First-principles data

DFT (PBEsol) predicts that the (11-20) face of rhombohedral ordered SnS0.5Se0.5 (R-3m, rhombohedral) (6.2 Å film) has an average nearest-neighbour interatomic distance of 2.789 Å, a slab thickness between the outermost nuclei of 3.956 Å and a shortest interatomic contact of 2.711 Å.

DFT (PBE) predicts that monoclinic ordered Cd0.5Zn0.25Hg0.25Se (Pc, monoclinic) has a CdHgSe2–CdZnSe2 mixing energy (Pmn21 endmembers as reference) of 6.058 meV per atom.

PET-OMAD-S (machine-learned potential) predicts that SnSi2CGe2 (Imm2) has a lowest Γ-point phonon frequency excluding acoustic modes (imaginary reported as negative) of 96.39 cm-1.

DFT (r2SCAN) predicts that a Ta dopant on an Ir site (TaIr) (site 1 of 2) in orthorhombic Ir3 O8 Ru1 (Cmmm, orthorhombic) (1 in 6) has a cell length a of 6.458 Å, a unit cell dimension b of 6.408 Å, a cell parameter along the c axis of 6.296 Å, an average bond length at the dopant site (6 nearest neighbors) of 1.981 Å and a change in cell volume per atom of 1.676 %.

PET-OMat-S (machine-learned potential) gives an Al dopant on a Si site (AlSi) in tetragonal ordered ZrSn0.5Si0.5O4 (I-4m2, tetragonal) (1 in 4) a substitutional energy of 1.60 eV.

TPSS gives a Bi dopant on a Ta site (BiTa) in cubic Cl6 Cs2 Ta1 (Fm-3m, cubic) (1 in 4) (remark: doubtful: the average over energy may be far from the value at the Fermi level itself, and can even change the other way) an electronic density of states near the Fermi level (within about 0.4 eV) of 0.324 states/eV per atom.

PBE+D3 gives monoclinic Mg6 O8 Sn1 Zn1 (C2/m, monoclinic) a calculated widest DOS gap near the Fermi level EF of 1.926 eV and a calculated energy gap between occupied and unoccupied states of 1.926 eV.

rev-vdW-DF2 predicts that trigonal Pt1 S2 Se2 Ti1 (P-3m1, trigonal) has a cell length a of 3.585 Å and a cell parameter along the c axis of 10.96 Å.

DFT (PBEsol) gives orthorhombic Co3 Fe6 Ni2 Pd1 (Cmmm, orthorhombic) an electronic density of states near the Fermi level (within about 0.4 eV) of 1.034 states/eV per atom, a near-EF spin polarization of -35.64 % and a largest local magnetic moment (spin contribution) of 2.621 μB.

DFT (PBE) gives the (001) surface of rutile VO2 (P42/mnm) (4.2 Å film) (remark: doubtful: it includes the strain energy of another functional's geometry) a surface energy per unit area of 1.44 J/m^2.

MACE-MPA-0 (machine-learned potential) predicts that orthorhombic Nb1 Si4 W1 (Cmmm, orthorhombic) has a bulk modulus of 248 GPa.

DFT (r2SCAN) predicts that tetragonal As1 B2 P1 (P-4m2, tetragonal) has a calculated widest DOS gap near the Fermi level EF of 1.293 eV and a calculated energy gap between occupied and unoccupied states of 1.293 eV.